With DFT-PBEsol, we obtain for the band of the O-H stretch of hydrogen-bonded OH bonded to Hf and Si (one mode per cell) at the reacting site before the step O-HfCl3* + tBuOH → O-HfCl2(OtBu)* + HCl (earlier: HfCl4 binds at O-H and loses Cl as HCl) on α-cristobalite SiO2(101) with a single-silanol density of 4.9 nm⁻² (1.6 nm² supercell) an avg. bond length (stretching bonds) of 0.998 angstrom.
With r2SCAN+rVV10, we obtain for the band of the O-H stretch of OH bonded to two Hf (2 modes per cell) at the reacting site before the step O-H* + HfCp2Cl2 → O-Hf(C5H5)2Cl* + HCl on hydroxylated m-HfO2(-111) (2.3 terminal OH and 2.3 μ-OH per nm²) (1.3 nm² supercell) (remark: other bonds also changed, which the equation doesn't show) an avg. bond length (stretching bonds) of 0.965 angstrom and a Cartesian force constant of the bonded pair projected onto the bond axis of 48.1 eV/Å².
With DFT-PBEsol, we obtain for the band of the C-H stretch of CH3 bonded to N (the lower in wavenumber of 2 such; one mode per cell) at the reacting site after the step SiMe3(NMe2) → SiMe3* + NMe2* on Ru(0001) + 1/4 ML O (hcp hollows, 2×2) (1.0 nm² supercell) (remark: the product may have lower forms) an avg. bond length (stretching bonds) of 1.156 angstrom.